## cubic Sc2O3 (#206), F_O-H_i pair, charge -1, C1 symmetry, atom: the defect's F, with 4 Sc and 1 O as neighbours
r2SCAN results
on-site force constant along the stiffest axis (all other atoms fixed): 9.09 eV/Å²
intermediate principal value of the onsite force-constant tensor Φii (all other atoms clamped): 6.21 eV/Å²
self-force constant along the softest principal axis with the rest of the lattice frozen: 3.03 eV/Å²

## zinc-blende GaAs (F-43m), N on As's site next to Sn on Ga's site, charge 0, C3v symmetry, atom: the defect's N, with 3 Ga and 1 Sn as neighbours
r2SCAN results
on-site force constant along the stiffest axis (all other atoms fixed): 10.9 eV/Å²
intermediate principal value of the onsite force-constant tensor Φii (all other atoms clamped): 10.8 eV/Å²
self-force constant along the softest principal axis with the rest of the lattice frozen: 3.78 eV/Å²

## 2H-WSe2, O_Se-O_Se pair, 2H polytype, at the measured lattice, charge 0, D3h symmetry, atom: the other of the defect's two O, with 3 W and 1 O as neighbours
r2SCAN results
on-site force constant along the stiffest axis (all other atoms fixed): 20.0 eV/Å²
intermediate principal value of the onsite force-constant tensor Φii (all other atoms clamped): 12.5 eV/Å²
self-force constant along the softest principal axis with the rest of the lattice frozen: 12.5 eV/Å²

## 4H-SiC, Cl_C-Si_C pair, 4H polytype, charge +2, Cs symmetry, atom: the defect's Si, with 4 Si as neighbours
r2SCAN results
on-site force constant along the stiffest axis (all other atoms fixed): 32.0 eV/Å²
intermediate principal value of the onsite force-constant tensor Φii (all other atoms clamped): 29.3 eV/Å²
self-force constant along the softest principal axis with the rest of the lattice frozen: 23.2 eV/Å²

## bixbyite In2O3 (Ia-3), Li on In's site, charge 0, C2 symmetry, atom: the defect's Li, with 6 O as neighbours
r2SCAN results
on-site force constant along the stiffest axis (all other atoms fixed): 3.87 eV/Å²
intermediate principal value of the onsite force-constant tensor Φii (all other atoms clamped): 2.89 eV/Å²
self-force constant along the softest principal axis with the rest of the lattice frozen: 1.48 eV/Å²

## hexagonal La2O3 (#164), Al_La, charge -1, Cs but nearly C3v symmetry, atom: the defect's Al, with 4 O as neighbours
r2SCAN results
on-site force constant along the stiffest axis (all other atoms fixed): 26.4 eV/Å²
intermediate principal value of the onsite force-constant tensor Φii (all other atoms clamped): 26.0 eV/Å²
self-force constant along the softest principal axis with the rest of the lattice frozen: 20.0 eV/Å²

## c-BAs, As_B-H_i pair, charge +1, C3v symmetry, atom: the defect's H, with 1 As as neighbours
r2SCAN results
remark: the cell may be too small
on-site force constant along the stiffest axis (all other atoms fixed): 15.6 eV/Å²
intermediate principal value of the onsite force-constant tensor Φii (all other atoms clamped): 4.53 eV/Å²
self-force constant along the softest principal axis with the rest of the lattice frozen: 4.52 eV/Å²
harmonic zero-point energy difference (H minus D): 77 meV

## zinc-blende GaP (F-43m), N on P's site next to a vacancy of P, charge +3, Cs symmetry, atom: the defect's N, with 4 Ga as neighbours
r2SCAN results
on-site force constant along the stiffest axis (all other atoms fixed): 15.1 eV/Å²
intermediate principal value of the onsite force-constant tensor Φii (all other atoms clamped): 11.0 eV/Å²
self-force constant along the softest principal axis with the rest of the lattice frozen: 8.87 eV/Å²